- SrLa2Ag in P4mm, (110) surface, 10.6 Å thin film: r²SCAN+D3(BJ)-ATM+SOC surface energy σ 0.7 J/m²
- CuAgIn4Sb2Se4 in C222: r2SCAN mean interatomic distance between silver and its 4 nearest neighbouring atoms 2.669 angstrom
- HfIrCu4 in F-43m, Hf-site Nb (NbHf), 1/4 substitution: r²SCAN+SOC DOS within ~0.4 eV of EF 0.537 states/eV per atom
- TiMoGe4 in C2/m, Ti-site vanadium, 1/6 substitution: r2SCAN DOS within ~0.4 eV of EF 0.350 states/eV per atom
- In4TaNb3O16 in C2: MN12-SX computed energy gap 4.2 eV
- CuSnSb in P3m1, neutral Sn vacancy, 27-atom cell: r²SCAN+SOC DOS within ~0.4 eV of EF 0.357 states/eV per atom
- RbNaZnS2 in C2/c: r2SCAN orientationally averaged effective hole mass (harmonic average) 0.996 m_e
- Nb3WMo2 in Cm, (010) surface, 9.6 Å thin film: HISS electron work function 3.8 eV
- In7GaSe7S in Pm, neutral In vacancy (site 6 of 7), 32-atom cell, from the pure elements: LDA (remark: doubtful: it includes the strain energy of another functional's geometry) formation energy 2.5 eV
- MgPd2Zn in I4/mmm: HISS DOS within ~0.4 eV of EF 0.206 states/eV per atom
- Mg4Au2Zn in R-3m, neutral Au-on-Mg antisite (11-fold site), 28-atom cell: r2SCAN mean outward relaxation of the nearest neighbours around the defect -0.045 angstrom, maximum host-atom displacement 0.177 angstrom
- TiNb2Ru3 in P4/mmm: PBEsol DOS within ~0.2 eV of EF 0.957 states/eV per atom